gaseous TiI4, name: titanium tetraiodide | binary-encounter-Bethe (BEB) theory on G0W0 levels//ωB97X-D3(BJ) (remark: not checked against measurements) | maximum total electron ionization cross section σ_max: 25.6 Å² | incident electron energy at maximum ionization cross section: 55 eV
the reaction Ti(N(CH3)2)2Cl2(g) + 1/2 [AlCl3]2(g) + 5/2 H2(g) → TiAl(s) + HN(CH3)2(g) + CH3NCH2(g) + 5 HCl(g) | optB88-vdW//rev-vdW-DF2 (remark: this method missed its lab check, putting depositions too far uphill) | ZPE-uncorrected reaction energy (electronic energies only): 8.28 eV | free energy change of the reaction at 200 °C, 1 bar of each gas: 6.12 eV | free energy change of the reaction at 300 °C, 1 bar of each gas: 5.69 eV | free energy change of the reaction at 400 °C, 1 bar of each gas: 5.27 eV
O₂Ru in P4₂/mnm, #136, B at an interstitial site (Bᵢ), p(B₂H₆) = p(H₂) = 1 bar, assuming no compound formation | PBEsol on rescaled r2SCAN geometries (remark: not checked against measurements; run without spin, though r2SCAN would give the crystal moments; beyond the dilute limit, so only a formal value) | base-10 logarithm of the solid solubility of boron at 100 °C in atoms per matrix atom: 26.9 | base-10 logarithm of the solid solubility of boron at 400 °C in atoms per matrix atom: 17.0 | base-10 logarithm of the solid solubility of boron at 800 °C in atoms per matrix atom: 12.5
hydroxylated α-Al₂O₃(0001) slab carrying 15.3 bridging OH groups per square nanometre, reaction O-ZrCl3* + H2O → O-ZrCl2(OH)* + HCl (co-reactant's ligand exchange; following O-H* + ZrCl4 → O-ZrCl3* + HCl; the grafted Zr is bonded to one O and two OH of the surface), slab area 1.37 nm² per cell | transition-state theory on r2SCAN+rVV10 (remark: this method missed its lab check on barriers; the products lie above the transition state) | log10 of the gas-surface reaction rate per available site (s⁻¹) at a reactant partial pressure of 1 Torr and 100 °C: 4.0 | log10 of the gas-surface reaction rate per available site (s⁻¹) at a reactant partial pressure of 1 Torr and 200 °C: 3.8 | log10 of the gas-surface reaction rate per available site (s⁻¹) at a reactant partial pressure of 1 Torr and 300 °C: 3.8 | log10 of the gas-surface reaction rate per available site (s⁻¹) at a reactant partial pressure of 1 Torr and 400 °C: 3.8 | log10 k for the surface reaction of the adsorbed reactant (k in s⁻¹, 100 °C): 4.4 | log10 k for the surface reaction of the adsorbed reactant (k in s⁻¹, 200 °C): 6.3